Simulation summary

crystal, space group, system, theory, result, experiment
LuSi2TaO8, "I-4m2, No. 119", -, PBE0@PBE, calculated smallest direct gap 6.537 eV, -
Ba2TiSnO6, "Fm-3m, No. 225", -, HSEsol, calculated smallest direct gap 4.310 eV, -
Ge5Si, Imm2, +1.5% biaxial strain in the (001) plane, LDA, "energy relative to the unstrained cell 4.275 meV/atom; mean in-plane stress, positive in tension 2.098 GPa", -
HfPtSe4, "P2/m, No. 10", -, PET-OMAD-S+D3(BJ) (machine-learned potential), volume 20.7 Å³ per atom, -
Al3P2As, "P3m1, No. 156", with the lattice vectors of Ga3P2As, r2SCAN, lowest optical phonon at the zone centre (negative if imaginary) 82.77 cm⁻¹; mean electronic relative permittivity 7.582, -
PtPdAuIn, "Pmm2, No. 25", "biaxial ε∥ = +0.5%, (001) plane", PET-OMat-S (machine-learned potential), volume 17.3 Å³ per atom, -
AuO2, "Fmmm, No. 69", "biaxial ε∥ = +1.5%, (001) plane", r2SCAN+rVV10, lattice constant a 3.076 Å; lattice constant b 6.617 Å; lattice constant c 9.354 Å; density 7.989 g/cm³; mean distance to the nearest neighbour 1.966 Å; shortest distance from O to its first shell of neighbours 1.966 Å, -
NiAl2, "Fm-3m, No. 225", -, r2SCAN, density 4.186 g/cm³; mean distance to the nearest neighbour 2.439 Å; lattice constant a 5.633 Å; mean distance from the Ni site to its 8 nearest neighbours 2.439 Å, -
Pt5InP, P4/mmm, -, vdW-DF-cx, density of states within about 0.2 eV of the Fermi level 0.183 states/eV per atom, -
LiI, Fm-3m, at 4 GPa, LDA, calculated smallest direct gap 4.680 eV, "LiI (NaCl structure, Fm-3m) at ambient pressure: band gap 6.1 eV"
RbMg4ScAs4, "P2/m, No. 10", "biaxial ε∥ = +1%, (001) plane", PBEsol, electron effective mass 0.40 electron masses, -
Pb2FeBiO6, "Fm-3m, No. 225", at p = 4 GPa, PBE, density of states within about 0.2 eV of the Fermi level 0.060 states/eV per atom; spin polarisation near the Fermi level -71.14 %; largest spin moment on one atom 2.575 μB, -